Simulation summary

compound & symmetry & observed & method & calculated energy gap [eV] \\
\hline
orthorhombic La$_4$NiSn$_8$ & Pmm2 & - & r2SCAN meta-GGA & 0.0 \\
orthorhombic CsRbPtS$_2$ & Imm2 & - & HSE06 hybrid DFT & 2.4 \\
triclinic C$_{22}$H$_{16}$N$_6$O$_{10}$Zn & P$\bar{1}$ & - & r2SCAN+rVV10 & 2.2 \\
orthorhombic AgAl$_2$ & Pmmn & - & r2SCAN meta-GGA & 0.0 \\
orthorhombic BiFePaO$_6$ & Cmm2 & - & HSE06 hybrid DFT & 1.3 \\
trigonal CsScSnCl$_6$ & P312 & - & HSE06 hybrid DFT & 4.2 \\
cubic CuFe$_5$O$_8$ & F$\bar{4}$3m & - & HSE06 hybrid DFT & 0.8 \\
orthorhombic CsSb & P2$_1$2$_1$2$_1$ & band gap = 0.8 eV & HSE06 hybrid DFT & 1.1 \\
Ag2TiV2Se6 & C2/m & - & HSE06 hybrid DFT & 0.2 \\
orthorhombic Ca$_3$Sb$_2$F & Pnma & - & HSE06 hybrid DFT & 0.0 \\
monoclinic K$_3$TlNp$_2$S$_6$ & C2/m & - & r2SCAN+rVV10 & 0.7 \\
rhombohedral Ni$_2$FeSbO$_6$ & R3 & - & HSE06 hybrid DFT & 3.4 \\
KMnSn3O8 & Cm & - & r2SCAN+U & 0.2 \\
tetragonal Tl$_2$BiCuCl$_6$ & I4mm & - & HSE06 hybrid DFT & 2.1 \\
tetragonal Sr$_2$Pt$_4$Sn$_3$Ge & P$\bar{4}$m2 & - & r2SCAN meta-GGA & 0.0 \\
orthorhombic ScZrSe & Cmcm & - & HSE06 hybrid DFT & 0.0 \\